Computed values

* delafossite AgAlO₂ (space group R3̄m, #166), Hg incorporated on the Ag sublattice (HgAg), substituted fraction x = 1/7: MACE-MPA-0 (machine-learned potential) substitutional energy 0.55 eV
* hexagonal Ti₂Sn (space group P6₃/mmc, #194), Hf incorporated on the Ti sublattice (HfTi) (14-fold site), substituted fraction x = 1/24: vdW-DF-C09 (remark: doubtful: it includes the strain energy of another functional's geometry) substitutional energy 0.01 eV
* tetragonal HfZr₄Zn₅ (space group P4/mmm, #123), Mo incorporated on the Hf sublattice (MoHf), substituted fraction x = 1/4: r2SCAN substitutional energy 1.66 eV
* monoclinic In₃GaTeSe₃ (space group Cm, #8), Bi incorporated on the Te sublattice (BiTe) (next to 3 In), substituted fraction x = 1/6: PET-OMat-S+D3(BJ) (machine-learned potential) substitutional energy 1.34 eV
* tetragonal ScZrAl (space group I4mm, #107), Ta incorporated on the Zr sublattice (TaZr), substituted fraction x = 1/9: HSE06 substitutional energy 0.65 eV
* cubic antiperovskite Ca₃SnO, S incorporated on the Sn sublattice (SSn), substituted fraction x = 1/7: r2SCAN substitutional energy 0.51 eV
* InGaAl2P4 (space group I-42m), Zn substituting for Al, 1 in 16: PBEsol substitutional energy 1.43 eV
* rhombohedral Co₂MoSi₃ (space group R3m, #160), Ge incorporated on the Si sublattice (GeSi) (site 1 of 3), substituted fraction x = 1/12: PBEsol substitutional energy 0.59 eV
* monoclinic In₅Ga₂P₄As₃ (space group Cm, #8), S incorporated on the P sublattice (SP) (site 3 of 4), substituted fraction x = 1/12: mBEEF (remark: doubtful: it includes the strain energy of another functional's geometry) substitutional energy 0.20 eV
* fergusonite LaNbO₄ (space group C2/c, #15), As incorporated on the Nb sublattice (AsNb), substituted fraction x = 1/4: vdW-DF2 (remark: doubtful: it includes the strain energy of another functional's geometry) substitutional energy 5.88 eV
* monoclinic MoAl₅ (space group C2/c, #15), Sr incorporated on the Mo sublattice (SrMo), substituted fraction x = 1/6: r2SCAN+D3(BJ) substitutional energy 4.66 eV
* hexagonal CaRh₃Sn₂ (space group P6mm, #183), Sr incorporated on the Ca sublattice (SrCa), substituted fraction x = 1/6: r2SCAN substitutional energy 0.05 eV
* monoclinic CsK₃Mg₂Pb₂ (space group Pm, #6), Sc incorporated on the Mg sublattice (ScMg), substituted fraction x = 1/8: LDA (remark: doubtful: it includes the strain energy of another functional's geometry) substitutional energy 1.27 eV
* Cu3AsSe4 (space group I-42m), B substituting for Cu (site 1 of 2), 1 in 12: MACE-MPA-0 (machine-learned potential) substitutional energy 0.46 eV
* orthorhombic Sr₅Pd₂In (space group Fmmm, #69), Ba incorporated on the Sr sublattice (BaSr) (3-fold site), substituted fraction x = 1/20: HSE06 substitutional energy 0.08 eV
* monoclinic LiScI₄ (space group C2/m, #12), Te incorporated on the I sublattice (TeI) (next to 1 Li and 2 Sc), substituted fraction x = 1/24: r2SCAN+D3(BJ)-ATM substitutional energy 1.93 eV
* tetragonal TiCu₆GeSe₈ (space group I4̄m2, #119), P incorporated on the Se sublattice (PSe) (next to 3 Cu and 1 Ti), substituted fraction x = 1/16: PBEsol substitutional energy 1.14 eV
* cubic SrYIr₄ (space group F4̄3m, #216), La incorporated on the Sr sublattice (LaSr), substituted fraction x = 1/4: LDA substitutional energy -1.21 eV
* Ta2WMo2Si3 (space group C2/c), Pb substituting for Ta, 1 in 8: LDA (remark: doubtful: it includes the strain energy of another functional's geometry) substitutional energy 4.69 eV
* B2 PdCu (space group Pm3̄m, #221), Pt incorporated on the Cu sublattice (PtCu), substituted fraction x = 1/16: MS1 (remark: doubtful: it includes the strain energy of another functional's geometry) substitutional energy 0.44 eV
* rhombohedral CaYB₂O₆ (space group R3̄, #148), Al incorporated on the B sublattice (AlB), substituted fraction x = 1/8: PBEsol substitutional energy -0.15 eV
* hexagonal Ga₂S₃ (space group P6₁, #169), Mn incorporated on the Ga sublattice (MnGa) (site 1 of 2), substituted fraction x = 1/12: PBEsol substitutional energy 1.24 eV
* tetragonal Ba₃Ta₂O₇ (space group I4/mmm, #139), Nb incorporated on the Ta sublattice (NbTa), substituted fraction x = 1/4: r2SCAN substitutional energy 0.01 eV
* rhombohedral ZnSe (space group R3m, #160), Al incorporated on the Zn sublattice (AlZn) (site 1 of 3), substituted fraction x = 1/12: r2SCAN+D4 substitutional energy 1.42 eV